Computed values

* amorphous SiO2 with 4.1 OH per nm², surface O atom (bonded to Si, and to Si of the adsorbate; 0.4 Å below the adsorbate-free surface's top heavy atom; one of 2 alike) beside the adsorbed product of the step O-H* + O-SiPh(OMe)2* → (O)2SiPh(OMe)* + MeOH (earlier: SiPh(OMe)3 binds at O-H and loses OMe as MeOH), coverage 0.69 per nm²: HSE06 ΔSCF on r²SCAN+rVV10 geometries (remark: its lab check passed, but had no case like this; one small patch, and a learned potential made the glass; the surface is metastable, as it has a lower form; the product may have lower forms) BE(O 1s) relative to E_vac of the surface prior to adsorption (single-line experimental calibration) 538.11 eV, ΔEB(O 1s) relative to the substrate line -0.06 eV